Calculated properties

We ran r2SCAN on KNa2As (Fm-3m) and found that its electronic contribution to the dielectric constant from r2SCAN is 6.37. We ran r2SCAN+rVV10 on triclinic ordered Sr0.25Ca0.75SbS2F (No. 1) and found that its ΔE vs. competing phases is 3 meV per atom. When orthorhombic GaLa2SbO7 (No. 74) is calculated with r2SCAN, the magnetization M is 0.00 μ_B/atom. We ran r2SCAN on the (10-10) facet of hexagonal YLuO3 (No. 185) and found that its surface energy per unit area is 1.30 J m⁻². We ran r2SCAN+rVV10 on monoclinic NaK2SbSeS3 (No. 4) and found that its hydrostatic charge constant (d_h) is 1.0 pC/N, its lowest principal piezoelectric d coefficient (E ∥ polar axis) is -13.2 pC/N, its max. piezoelectric shear coefficient d_shear is 52.6 pC/N and its maximum thickness-shear mode (TSM) coupling k² is 19.3 %. When Na2HgCl4 (Cmmm) is calculated with r2SCAN+rVV10, the mass per unit volume is 3.78 g/cm³, the ΔE vs. competing phases is 12 meV per atom and the cohesive energy is 2.76 eV atom⁻¹. We ran r2SCAN on trigonal Sc4SbSeBr4 (No. 156) and found that its magnetization M is 0.00 μ_B/atom. We ran r2SCAN on half-Heusler SnPdTi (No. 216) and found that its shear modulus is 53 GPa and its tensile modulus is 141 GPa. When the (103) facet of tetragonal Sc2PbO2 (No. 139) is calculated with r2SCAN, the E_vac − E_F is 3.66 eV. When monoclinic HgPbS2 (No. 12) is calculated with PBEsol, the bulk modulus B is 39 GPa. We ran r2SCAN on C15 Co2Lu (spin polarisation off) and found that its bulk modulus B is 163 GPa. When GaAl2C (R-3m) is calculated with r2SCAN, the magnetization M is 0.00 μ_B/atom. We ran r2SCAN on Bi2Mg4O9 (P-3c1) and found that its computed lowest direct bandgap is 1.90 eV. When tetragonal Pt2BeS3 (No. 119) is calculated with HSE06, the enthalpy of formation is -0.80 eV atom⁻¹. We ran r2SCAN+U on Cs2Ni(O2)2 (Immm) and found that its mass per unit volume is 3.93 g/cm³. When triclinic Hf5Cs8O2H2F30 (No. 2) is calculated with r2SCAN+rVV10, the shear modulus is 14 GPa and the tensile modulus is 35 GPa. We ran r2SCANh on rhombohedral W6VO12 (No. 146) (remark: the magnetic order is undecided) and found that its maximum magnetic moment on an individual atom is 1.96 μ_B, its net magnetization is 0.14 T and its energy change from FM to the most stable non-FM ordering is 0.0 meV per magnetic atom. We ran r2SCANh on SrPbCu4O4 (P21/c) and found that its magnetization M is 0.00 μ_B/atom. We ran HSE06 on orthorhombic Li2Si2O5 (LS2) (No. 37) and found that its computed band-gap energy is 7.13 eV. When the (10-11) facet of CuPt-ordered Ga0.5Al0.5As is calculated with r2SCAN (remark: may be polar), the surface energy per unit area is 1.00 J m⁻². When Mg2IrTcO6 (P1) is calculated with r2SCAN, the bulk modulus B is 180 GPa. We ran r2SCAN+rVV10 on trigonal BiAl2MgSbTe (No. 156) and found that its enthalpy of formation is -0.38 eV atom⁻¹. When the (110) facet of tetragonal InCd3Hg3 (No. 107) is calculated with r2SCAN, the surface energy per unit area is 0.32 J m⁻². When hexagonal Sn2Ir3Ge (No. 189) (spin-orbit: if heavy) is calculated with the Boltzmann equation for a metal (on r2SCAN's electron-phonon coupling, with PBEsol's spin-orbit correction), the resistivity due to phonon scattering at 300 K, calculated with the r2SCAN functional and any correction for spin-orbit interaction is 6.39 μΩ cm, the intrinsic (phonon-limited) resistivity along the easy transport direction at 300 K is 2.33 μΩ cm, the ratio of the resistivity along the least conductive direction to that along the most conductive is 21.45, the electron MFP at 300 K (r²SCAN, incl. SOC correction if any) is 21.7 nm, the electron transport relaxation time τ_tr at 300 K (Drude model, r2SCAN, incl. any SOC correction) is 24.9 fs and the r2SCAN resistivity of a square wire of width 8 nm at 300 K, including any spin-orbit correction is 4.3 μΩ cm.